DFT results

AsCl3 (R-3), at 6 GPa; LDA (remark: doubtful: it relaxed to a cell whose proportions differ from the given one's by over 8%); lowest zone-center optical phonon frequency (negative if imaginary): 55.95 cm-1
La4In2O (I4/mmm, no. 139); PBEsol; lowest zone-center optical phonon frequency (negative if imaginary): 52.83 cm-1
tetragonal TlSe; r2SCAN; lowest zone-center optical phonon frequency (negative if imaginary): 11.86 cm-1
InSe, freestanding sheet; LDA; lowest zone-center optical phonon frequency (negative if imaginary): 37.46 cm-1
MoCr4Ga (F-43m, no. 216); PET-OMat-S (machine-learned potential); lowest zone-center optical phonon frequency (negative if imaginary): 167.8 cm-1
Nb5CrMn4 (P4/mmm); PET-OMat-S (machine-learned potential); lowest zone-center optical phonon frequency (negative if imaginary): 56.47 cm-1
MoNi3 (P63/mmc, no. 194); EAM (force field); lowest zone-center optical phonon frequency (negative if imaginary): -91.01 cm-1
U2N2S (P-3m1, no. 164); PBEsol; lowest zone-center optical phonon frequency (negative if imaginary): 108.0 cm-1